Calculated properties

* Heusler AlNi₂Zr, r²SCAN geometry: PBEsol + Boltzmann transport with a constant mean free path (remark: the same calculation in r2SCAN missed its lab check; the lattice has imaginary phonons at 295 K in one or more functionals) ordinary Hall effect (OHE) coefficient at 295 K (weak field, negative for electrons) 0.075 ×10⁻¹⁰ m³/C
* La₃Pd₄Zn₄ (Immm), r²SCAN geometry, a < b < c setting: LAK + Boltzmann transport with a constant relaxation time (remark: the same calculation in r2SCAN missed its lab check on Hall coefficients for a constant mean free path) weak-field ordinary Hall coefficient at 295 K with the magnetic field along the a axis -3.67 ×10⁻¹⁰ m³/C, normal Hall coefficient at 295 K (low field along b, negative for n-type conduction) 0.168 ×10⁻¹⁰ m³/C, normal Hall coefficient at 295 K in a weak magnetic field parallel to c (negative for n-type conduction) -0.950 ×10⁻¹⁰ m³/C, orientation-averaged normal Hall coefficient at 295 K (low field, negative for n-type conduction) -1.48 ×10⁻¹⁰ m³/C
* Re3P4 (C2/m), r2SCAN structure, axes b < c < a: LAK + Boltzmann transport with a constant mean free path (remark: the same calculation in r2SCAN missed its lab check; the mean Hall coefficient's sign depends on the scattering that is assumed; so anisotropic that a polycrystal's value can lie far from the mean) orientation-averaged normal Hall coefficient at 295 K (low field, negative for n-type conduction) -0.595 ×10⁻¹⁰ m³/C
* FeB-type NiY (Pnma), r²SCAN geometry, b < c < a setting: HSE06 + Boltzmann transport with a constant relaxation time (remark: the same calculation in r2SCAN missed its lab check on Hall coefficients for a constant mean free path; a component's sign depends on the scattering that is assumed; so anisotropic that a polycrystal's value can lie far from the mean) weak-field ordinary Hall coefficient at 295 K with the magnetic field along the a axis 1.57 ×10⁻¹⁰ m³/C, normal Hall coefficient at 295 K (low field along b, negative for n-type conduction) -1.27 ×10⁻¹⁰ m³/C, normal Hall coefficient at 295 K in a weak magnetic field parallel to c (negative for n-type conduction) 2.52 ×10⁻¹⁰ m³/C, orientation-averaged normal Hall coefficient at 295 K (low field, negative for n-type conduction) 0.940 ×10⁻¹⁰ m³/C
* Pt7Cu (Fm-3m), r2SCAN structure: r2SCAN + Boltzmann transport with a constant relaxation time (remark: this method missed its lab check on Hall coefficients for a constant mean free path; the mean Hall coefficient's sign depends on the scattering that is assumed) ordinary Hall effect (OHE) coefficient at 295 K (weak field, negative for electrons) -0.713 ×10⁻¹⁰ m³/C
* Rb3Au7 (Cmmm), r2SCAN structure, axes a < c < b: r2SCAN + Boltzmann transport with a constant mean free path (remark: this method missed its lab check; a component's sign depends on the scattering that is assumed; the bands' parts of the mean Hall coefficient nearly cancel, so unequal scattering could change even its sign; so anisotropic that a polycrystal's value can lie far from the mean) weak-field ordinary Hall coefficient at 295 K with the magnetic field along the a axis 3.11 ×10⁻¹⁰ m³/C, normal Hall coefficient at 295 K (low field along b, negative for n-type conduction) -3.03 ×10⁻¹⁰ m³/C, normal Hall coefficient at 295 K in a weak magnetic field parallel to c (negative for n-type conduction) 3.10 ×10⁻¹⁰ m³/C, orientation-averaged normal Hall coefficient at 295 K (low field, negative for n-type conduction) 1.06 ×10⁻¹⁰ m³/C
* Ni₄Sc₃Si₄ (Immm), r²SCAN geometry, a < b < c setting: PBEsol + Boltzmann transport with a constant relaxation time (remark: the same calculation in r2SCAN missed its lab check on Hall coefficients for a constant mean free path; a component's sign depends on the scattering that is assumed) weak-field ordinary Hall coefficient at 295 K with the magnetic field along the a axis 5.86 ×10⁻¹⁰ m³/C, normal Hall coefficient at 295 K (low field along b, negative for n-type conduction) 3.75 ×10⁻¹⁰ m³/C, normal Hall coefficient at 295 K in a weak magnetic field parallel to c (negative for n-type conduction) 0.151 ×10⁻¹⁰ m³/C, orientation-averaged normal Hall coefficient at 295 K (low field, negative for n-type conduction) 3.25 ×10⁻¹⁰ m³/C
* B₂LaOs₂ (Fddd), r²SCAN geometry, a < b < c setting: PBEsol + Boltzmann transport with a constant mean free path (remark: the same calculation in r2SCAN missed its lab check; the mean Hall coefficient's sign depends on the scattering that is assumed; so anisotropic that a polycrystal's value can lie far from the mean) weak-field ordinary Hall coefficient at 295 K with the magnetic field along the a axis -2.42 ×10⁻¹⁰ m³/C, normal Hall coefficient at 295 K (low field along b, negative for n-type conduction) 0.963 ×10⁻¹⁰ m³/C, normal Hall coefficient at 295 K in a weak magnetic field parallel to c (negative for n-type conduction) 3.67 ×10⁻¹⁰ m³/C, orientation-averaged normal Hall coefficient at 295 K (low field, negative for n-type conduction) 0.737 ×10⁻¹⁰ m³/C
* B2 CaTl, r²SCAN geometry: PBEsol + Boltzmann transport with a constant mean free path (remark: the same calculation in r2SCAN missed its lab check) ordinary Hall effect (OHE) coefficient at 295 K (weak field, negative for electrons) 0.018 ×10⁻¹⁰ m³/C
* NaCl-type yttrium bismuthide, r²SCAN geometry: r2SCAN with spin–orbit coupling + Boltzmann transport with a constant relaxation time (remark: the same calculation in r2SCAN missed its lab check on Hall coefficients for a constant mean free path; without dispersion, so weakly bound layers or chains may lie too far apart; the mean Hall coefficient's sign depends on the scattering that is assumed) ordinary Hall effect (OHE) coefficient at 295 K (weak field, negative for electrons) 4.36 ×10⁻¹⁰ m³/C
* CrB-type yttrium monosilicide (Cmcm), with b the longest axis and c the shortest: RPBE + Boltzmann transport with electron-phonon scattering (remark: the same calculation in r2SCAN missed its lab check on Hall coefficients for a constant mean free path; so anisotropic that a polycrystal's value can lie far from the mean) weak-field ordinary Hall coefficient at 295 K with the magnetic field along the a axis 0.931 ×10⁻¹⁰ m³/C, normal Hall coefficient at 295 K (low field along b, negative for n-type conduction) 4.61 ×10⁻¹⁰ m³/C, normal Hall coefficient at 295 K in a weak magnetic field parallel to c (negative for n-type conduction) 6.77 ×10⁻¹⁰ m³/C, orientation-averaged normal Hall coefficient at 295 K (low field, negative for n-type conduction) 4.10 ×10⁻¹⁰ m³/C, lattice-scattering-limited Hall mobility at 295 K based on averages over directions 17 cm²/(V s)
* Pd2In (Pnma), r2SCAN structure, axes b < a < c: HSE06 + Boltzmann transport with a constant mean free path (remark: the same calculation in r2SCAN missed its lab check; the mean Hall coefficient's sign depends on the scattering that is assumed; so anisotropic that a polycrystal's value can lie far from the mean) weak-field ordinary Hall coefficient at 295 K with the magnetic field along the a axis 0.951 ×10⁻¹⁰ m³/C, normal Hall coefficient at 295 K (low field along b, negative for n-type conduction) -2.84 ×10⁻¹⁰ m³/C, normal Hall coefficient at 295 K in a weak magnetic field parallel to c (negative for n-type conduction) 1.40 ×10⁻¹⁰ m³/C, orientation-averaged normal Hall coefficient at 295 K (low field, negative for n-type conduction) -0.162 ×10⁻¹⁰ m³/C
* AuLa₂ (Pnma), r²SCAN geometry, b < a < c setting: HSE06 + Boltzmann transport with a constant mean free path (remark: the same calculation in r2SCAN missed its lab check; a component's sign depends on the scattering that is assumed; so anisotropic that a polycrystal's value can lie far from the mean) weak-field ordinary Hall coefficient at 295 K with the magnetic field along the a axis 1.66 ×10⁻¹⁰ m³/C, normal Hall coefficient at 295 K (low field along b, negative for n-type conduction) 7.14 ×10⁻¹⁰ m³/C, normal Hall coefficient at 295 K in a weak magnetic field parallel to c (negative for n-type conduction) -0.194 ×10⁻¹⁰ m³/C, orientation-averaged normal Hall coefficient at 295 K (low field, negative for n-type conduction) 2.87 ×10⁻¹⁰ m³/C
* CuGaZr (P6₃/mmc), r²SCAN geometry: PBEsol + Boltzmann transport with a constant relaxation time (remark: the same calculation in r2SCAN missed its lab check on Hall coefficients for a constant mean free path; the lattice has imaginary phonons at 295 K in one or more functionals) weak-field ordinary Hall coefficient at 295 K with the magnetic field along the a axis 0.341 ×10⁻¹⁰ m³/C, normal Hall coefficient at 295 K in a weak magnetic field parallel to c (negative for n-type conduction) 5.86 ×10⁻¹⁰ m³/C, orientation-averaged normal Hall coefficient at 295 K (low field, negative for n-type conduction) 2.18 ×10⁻¹⁰ m³/C
* Hf₂Pt₃ (I4/mmm), r²SCAN geometry: r2SCAN with spin–orbit coupling + Boltzmann transport with a constant relaxation time (remark: the same calculation in r2SCAN missed its lab check on Hall coefficients for a constant mean free path; the lattice has imaginary phonons at 295 K in one or more functionals; a component's sign depends on the scattering that is assumed) weak-field ordinary Hall coefficient at 295 K with the magnetic field along the a axis 0.473 ×10⁻¹⁰ m³/C, normal Hall coefficient at 295 K in a weak magnetic field parallel to c (negative for n-type conduction) -0.030 ×10⁻¹⁰ m³/C, orientation-averaged normal Hall coefficient at 295 K (low field, negative for n-type conduction) 0.305 ×10⁻¹⁰ m³/C
* In₄Rb (I4/mmm), r²SCAN geometry: r2SCAN + Boltzmann transport with a constant relaxation time (remark: this method missed its lab check on Hall coefficients for a constant mean free path; a component's sign depends on the scattering that is assumed; so anisotropic that a polycrystal's value can lie far from the mean) weak-field ordinary Hall coefficient at 295 K with the magnetic field along the a axis -1.03 ×10⁻¹⁰ m³/C, normal Hall coefficient at 295 K in a weak magnetic field parallel to c (negative for n-type conduction) 2.06 ×10⁻¹⁰ m³/C, orientation-averaged normal Hall coefficient at 295 K (low field, negative for n-type conduction) -0.003 ×10⁻¹⁰ m³/C
* yttrium tetraboride (P4/mbm), r²SCAN geometry: HSE06 + Boltzmann transport with a constant mean free path (remark: the same calculation in r2SCAN missed its lab check; so anisotropic that a polycrystal's value can lie far from the mean) weak-field ordinary Hall coefficient at 295 K with the magnetic field along the a axis -1.84 ×10⁻¹⁰ m³/C, normal Hall coefficient at 295 K in a weak magnetic field parallel to c (negative for n-type conduction) -15.4 ×10⁻¹⁰ m³/C, orientation-averaged normal Hall coefficient at 295 K (low field, negative for n-type conduction) -6.36 ×10⁻¹⁰ m³/C
* Nb₃Te (Pm3̄n), r²SCAN geometry: PBEsol + Boltzmann transport with a constant mean free path (remark: the same calculation in r2SCAN missed its lab check) ordinary Hall effect (OHE) coefficient at 295 K (weak field, negative for electrons) -2.69 ×10⁻¹⁰ m³/C
* NiAs-type IrSn (P63/mmc), r2SCAN structure: r2SCAN + Boltzmann transport with a constant mean free path (remark: this method missed its lab check; a component's sign depends on the scattering that is assumed) weak-field ordinary Hall coefficient at 295 K with the magnetic field along the a axis -0.810 ×10⁻¹⁰ m³/C, normal Hall coefficient at 295 K in a weak magnetic field parallel to c (negative for n-type conduction) -0.849 ×10⁻¹⁰ m³/C, orientation-averaged normal Hall coefficient at 295 K (low field, negative for n-type conduction) -0.823 ×10⁻¹⁰ m³/C
* LuPtGe (Pnma), r2SCAN structure, axes b < a < c: PBEsol + Boltzmann transport with a constant mean free path (remark: the same calculation in r2SCAN missed its lab check; so anisotropic that a polycrystal's value can lie far from the mean) weak-field ordinary Hall coefficient at 295 K with the magnetic field along the a axis 3.37 ×10⁻¹⁰ m³/C, normal Hall coefficient at 295 K (low field along b, negative for n-type conduction) 0.258 ×10⁻¹⁰ m³/C, normal Hall coefficient at 295 K in a weak magnetic field parallel to c (negative for n-type conduction) 1.90 ×10⁻¹⁰ m³/C, orientation-averaged normal Hall coefficient at 295 K (low field, negative for n-type conduction) 1.84 ×10⁻¹⁰ m³/C
* CdLa₂Rh₂ (P4/mbm), r²SCAN geometry: LAK + Boltzmann transport with a constant relaxation time (remark: the same calculation in r2SCAN missed its lab check on Hall coefficients for a constant mean free path) weak-field ordinary Hall coefficient at 295 K with the magnetic field along the a axis -5.16 ×10⁻¹⁰ m³/C, normal Hall coefficient at 295 K in a weak magnetic field parallel to c (negative for n-type conduction) -10.2 ×10⁻¹⁰ m³/C, orientation-averaged normal Hall coefficient at 295 K (low field, negative for n-type conduction) -6.83 ×10⁻¹⁰ m³/C
* SrPt2 (Fd-3m), r2SCAN structure: r2SCAN + Boltzmann transport with a constant relaxation time (remark: this method missed its lab check on Hall coefficients for a constant mean free path; the mean Hall coefficient's sign depends on the scattering that is assumed) ordinary Hall effect (OHE) coefficient at 295 K (weak field, negative for electrons) 1.42 ×10⁻¹⁰ m³/C
* rock-salt silver fluoride (Fm3̄m), r²SCAN geometry: PBEsol + Boltzmann transport with a constant relaxation time (remark: the same calculation in r2SCAN missed its lab check on Hall coefficients for a constant mean free path; it has a gap, or nearly one, in some functional, so may be no metal; the lattice has imaginary phonons at 295 K in one or more functionals) ordinary Hall effect (OHE) coefficient at 295 K (weak field, negative for electrons) -55.9 ×10⁻¹⁰ m³/C
* Re3As7 (Im-3m), r2SCAN structure: HSE06 + Boltzmann transport with a constant mean free path (remark: the same calculation in r2SCAN missed its lab check; the mean Hall coefficient's sign depends on the scattering that is assumed) ordinary Hall effect (OHE) coefficient at 295 K (weak field, negative for electrons) 68.0 ×10⁻¹⁰ m³/C
* B₄Ir₄La (P4₂/n), r²SCAN geometry: r2SCAN + Boltzmann transport with a constant relaxation time (remark: this method missed its lab check on Hall coefficients for a constant mean free path; so anisotropic that a polycrystal's value can lie far from the mean) weak-field ordinary Hall coefficient at 295 K with the magnetic field along the a axis 3.77 ×10⁻¹⁰ m³/C, normal Hall coefficient at 295 K in a weak magnetic field parallel to c (negative for n-type conduction) -27.9 ×10⁻¹⁰ m³/C, orientation-averaged normal Hall coefficient at 295 K (low field, negative for n-type conduction) -6.79 ×10⁻¹⁰ m³/C
* Pt₂ScSi (Cmcm), r²SCAN geometry, a < c < b setting: r2SCAN + Boltzmann transport with a constant relaxation time (remark: this method missed its lab check on Hall coefficients for a constant mean free path; a component's sign depends on the scattering that is assumed; so anisotropic that a polycrystal's value can lie far from the mean) weak-field ordinary Hall coefficient at 295 K with the magnetic field along the a axis -2.93 ×10⁻¹⁰ m³/C, normal Hall coefficient at 295 K (low field along b, negative for n-type conduction) 2.27 ×10⁻¹⁰ m³/C, normal Hall coefficient at 295 K in a weak magnetic field parallel to c (negative for n-type conduction) 2.40 ×10⁻¹⁰ m³/C, orientation-averaged normal Hall coefficient at 295 K (low field, negative for n-type conduction) 0.579 ×10⁻¹⁰ m³/C
* Ni₂Sc₃Si₃ (Cmcm), r²SCAN geometry, a < b < c setting: HSE06 + Boltzmann transport with a constant relaxation time (remark: the same calculation in r2SCAN missed its lab check on Hall coefficients for a constant mean free path) weak-field ordinary Hall coefficient at 295 K with the magnetic field along the a axis -7.00 ×10⁻¹⁰ m³/C, normal Hall coefficient at 295 K (low field along b, negative for n-type conduction) 4.98 ×10⁻¹⁰ m³/C, normal Hall coefficient at 295 K in a weak magnetic field parallel to c (negative for n-type conduction) 10.3 ×10⁻¹⁰ m³/C, orientation-averaged normal Hall coefficient at 295 K (low field, negative for n-type conduction) 2.76 ×10⁻¹⁰ m³/C
* La2Ir7 (R-3m), r2SCAN structure: PBEsol + Boltzmann transport with a constant relaxation time (remark: the same calculation in r2SCAN missed its lab check on Hall coefficients for a constant mean free path) weak-field ordinary Hall coefficient at 295 K with the magnetic field along the a axis 4.32 ×10⁻¹⁰ m³/C, normal Hall coefficient at 295 K in a weak magnetic field parallel to c (negative for n-type conduction) 2.52 ×10⁻¹⁰ m³/C, orientation-averaged normal Hall coefficient at 295 K (low field, negative for n-type conduction) 3.72 ×10⁻¹⁰ m³/C
* Y5Ir2 (C2/c), r2SCAN structure, axes b < c < a: LAK + Boltzmann transport with a constant mean free path (remark: the same calculation in r2SCAN missed its lab check; a component's sign depends on the scattering that is assumed) orientation-averaged normal Hall coefficient at 295 K (low field, negative for n-type conduction) -3.12 ×10⁻¹⁰ m³/C
* Nb₆Sn₆Y (P6/mmm), r²SCAN geometry: PBEsol + Boltzmann transport with a constant relaxation time (remark: the same calculation in r2SCAN missed its lab check on Hall coefficients for a constant mean free path) weak-field ordinary Hall coefficient at 295 K with the magnetic field along the a axis -12.2 ×10⁻¹⁰ m³/C, normal Hall coefficient at 295 K in a weak magnetic field parallel to c (negative for n-type conduction) -4.24 ×10⁻¹⁰ m³/C, orientation-averaged normal Hall coefficient at 295 K (low field, negative for n-type conduction) -9.57 ×10⁻¹⁰ m³/C
* CdPb₃Zr₅ (P6₃/mcm), r²SCAN geometry: HSE06 + Boltzmann transport with a constant mean free path (remark: the same calculation in r2SCAN missed its lab check; so anisotropic that a polycrystal's value can lie far from the mean) weak-field ordinary Hall coefficient at 295 K with the magnetic field along the a axis -5.41 ×10⁻¹⁰ m³/C, normal Hall coefficient at 295 K in a weak magnetic field parallel to c (negative for n-type conduction) 14.2 ×10⁻¹⁰ m³/C, orientation-averaged normal Hall coefficient at 295 K (low field, negative for n-type conduction) 1.11 ×10⁻¹⁰ m³/C
* In₂Mg₅ (Ibam), after r2SCAN structural relaxation, unit cell with c < a < b: HSE06 + Boltzmann transport with a constant relaxation time (remark: the same calculation in r2SCAN missed its lab check on Hall coefficients for a constant mean free path) weak-field ordinary Hall coefficient at 295 K with the magnetic field along the a axis -1.63 ×10⁻¹⁰ m³/C, normal Hall coefficient at 295 K (low field along b, negative for n-type conduction) -2.06 ×10⁻¹⁰ m³/C, normal Hall coefficient at 295 K in a weak magnetic field parallel to c (negative for n-type conduction) -0.382 ×10⁻¹⁰ m³/C, orientation-averaged normal Hall coefficient at 295 K (low field, negative for n-type conduction) -1.36 ×10⁻¹⁰ m³/C